Within LAK on r2SCAN geometries, an In atom (bonded to 5 O at 2.05 to 2.30 Å) in amorphous InGaZnO4 of low density (5.24 g/cm³) (defect-free, quenched sample 2) (remark: such values missed their lab check, which had only other elements; a learned potential made the glass) is found to have a ¹¹⁵In quadrupolar coupling constant C_Q of 252 MHz.